With HSE06, we obtain for near-interfacial V_O in an amorphous ZrO₂/SiO₂ bilayer, both layers amorphous (d = 4.0 Å from interface 2 into a-ZrO₂, local coordination 3 × Zr) (remark: one site in one model; the glass itself may hold the carrier; this method missed its lab check) a charge transition level above the a-ZrO₂ VBM for -1 → 0, at the fixed geometry of the initial charge state of 3.84 eV, a relaxation energy after the vertical transition from charge -1 to 0 of 0.93 eV and a ΔQ = (Σ m_i ΔR_i²)^½ between charge states 0 and -1 of 2.9 amu^½ Å.